{"compound": "the gas-phase dissociative electron attachment e⁻ + As(NH2)(NHtBu)2 → As(NH2)(NHtBu) + NHtBu⁻", "method": "B2GP-PLYP-D3(BJ)//ωB97X-D3(BJ)", "remark": "not checked against measurements", "thermochemical reaction threshold ΔE(0 K) [eV]": 2.03}